DFT results

- a-InZnO (In:Zn = 5:1), In atom (neighbours O at 2.08, 2.09, 2.12, 2.17 and 2.19 Å; nearest metal Zn at 3.26 Å; 2.47 Å from the defect) at an O vacancy (charge +2; the missing O was bonded to 3 In; nearest metals In at 2.5 Å, In at 2.6 Å, In at 2.6 Å, In at 3.4 Å and In at 3.4 Å): HSE06 ΔSCF on r2SCAN geometries (remark: not checked against measurements; a learned potential made the glass; without the cell's charged background, about 0.2 eV higher per unit of positive charge) In 3d core-level binding energy shift relative to the In average in the defect-free film 0.29 eV
- a-InGaZnO (In:Ga:Zn = 4:1:1), In atom (with a share of the trapped electrons; neighbours O at 2.11, 2.18 and 2.20 Å; nearest metal In at 2.77 Å; 2.84 Å from the defect) at interstitial H (charge -1; as a hydroxyl; nearest metals Ga at 2.5 Å, Ga at 2.5 Å, In at 2.6 Å, In at 2.7 Å and In at 2.8 Å): HSE06 ΔSCF on r2SCAN geometries (remark: not checked against measurements; a learned potential made the glass; the structure isn't a minimum in HSE06; metals trap two of the electrons, and in HSE06 such forms are almost never as stable as charge +1; without the cell's charged background, about 0.2 eV higher per unit of positive charge) In 3d core-level binding energy shift relative to the In average in the defect-free film 0.15 eV
- InP, H_i–N_P complex, charge +1, atom: In with 1 N at 2.25 Å and 3 P at 2.54 to 2.58 Å, 2.3 Å from the defect: r2SCAN ΔSCF (remark: such values missed their lab check, which had only other elements; one k-point can split like atoms by about 0.3 eV) In 3d binding energy shift with respect to the pristine bulk 0.41 eV, initial-state In 3d binding-energy shift with respect to the pristine crystal 0.30 eV, final-state contribution to the In 3d core-level shift relative to the perfect crystal 0.11 eV
- a-InGaZnO (In:Ga:Zn = 3:1:1), In atom (with a share of the trapped electrons; neighbours O at 2.05, 2.14, 2.26 and 2.26 Å; nearest metal In at 3.01 Å; 1.89 Å from the defect) at an O vacancy (charge 0; the missing O was bonded to 3 In; nearest metals In at 1.7 Å, In at 1.9 Å, In at 2.0 Å, In at 3.6 Å and Zn at 3.7 Å): LAK ΔSCF on r2SCAN geometries (remark: not checked against measurements; a learned potential made the glass) In 3d core-level binding energy shift relative to the In average in the defect-free film -0.07 eV
- a-InGaZnO (In:Ga:Zn = 2:3:1), In atom (neighbours O at 2.08, 2.11, 2.16, 2.40 and 2.60 Å; H at 1.80 Å; nearest metal Zn at 3.05 Å; 1.8 Å from the defect) at interstitial H (charge -1; as H on metal; nearest metals In at 1.8 Å, Zn at 1.9 Å, Ga at 2.3 Å, In at 2.6 Å and In at 3.5 Å): r2SCAN ΔSCF (remark: not checked against measurements; a learned potential made the glass; usually not the lowest form at this charge; includes a lasting rearrangement of the glass; without the cell's charged background, about 0.2 eV higher per unit of positive charge) In 3d core-level binding energy shift relative to the In average in the defect-free film 0.13 eV
- a-InGaO (In:Ga = 2:1), In atom (neighbours O at 2.11, 2.12, 2.14 and 2.36 Å; H at 1.78 Å; nearest metal Ga at 3.04 Å; 1.78 Å from the defect) at interstitial H (charge -1; as H on metal; nearest metals In at 1.8 Å, In at 2.0 Å, Ga at 2.4 Å, Ga at 3.3 Å and Ga at 3.6 Å): HSE06 ΔSCF on r2SCAN geometries (remark: not checked against measurements; a learned potential made the glass; usually not the lowest form at this charge; without the cell's charged background, about 0.2 eV higher per unit of positive charge) In 3d core-level binding energy shift relative to the In average in the defect-free film -0.03 eV